First-principles data

Formula  System  Theory  Remark  Arrhenius activation energy of desorption of the gaseous product (400 °C) [eV]  Log10 of the prefactor of desorption of the gaseous product in s⁻¹ (400 °C)  Log10 of the rate constant of desorption of the gaseous product in s⁻¹ (400 °C)
amorphous HfO₂ film surface with an areal OH density of 6.7/nm²  reaction O-H* + MoO2Cl2 → O-MoO2Cl* + HCl at a full inhibitor layer of bis(dimethylamino)dimethylsilane (bound by SiMe2(NMe2)2 + H* → SiC4H12N* + C2H7N; 1.7 per nm²), less one molecule per cell,, cell footprint 1.19 nm², gas pressure set to 10 Pa  transition-state theory on r2SCAN+rVV10  not checked against measurements; one patch of a glass that a learned potential made; with estimated vibrations  0.45  15.7  12.3